Computed values

amorphous HfO2 film surface with an areal OH density of 6.7/nm², reaction HfI4 → HfI4* (between the inhibitors) at a full inhibitor layer of (dimethylamino)trimethylsilane (bound by SiMe3(NMe2) + H* → SiC3H9* + C2H7N; 2.5 per nm²), less one molecule per cell,, at a gas pressure of 10 Pa, in a 1.19 nm² simulation cell | transition-state theory on ωB97M-V//r2SCAN+rVV10 (remark: not checked against measurements; a higher saddle may lie on the way; a lower path may exist; from a constrained structure, not a true saddle; one patch of a glass that a learned potential made; the top may be a constrained point on the way into the layer; with estimated vibrations) | base-10 logarithm of the unimolecular rate constant from the adsorbed state in s⁻¹ at 250 °C 0.0
bare TiN(100), reaction [C2H5S2]* + Ru(tmm)(CO)3 → [C2H5S2]Ru(tmm)(CO)2* + CO (Ru(tmm)(CO)3 = tricarbonyl(trimethylenemethane)ruthenium) at a full inhibitor layer of 1,2-ethanedithiol (bound by ethanedithiol → C2H5S2* + ½ H2; 3.4 per nm²), 1.78 nm² cell | optB88-vdW//r2SCAN+rVV10 (remark: not checked against measurements; an unconfirmed saddle; its electronic state is in doubt; the reference layer relaxed to a lower form) | E_TS relative to the separated reactants 0.94 eV | activation energy from the adsorbed state 1.53 eV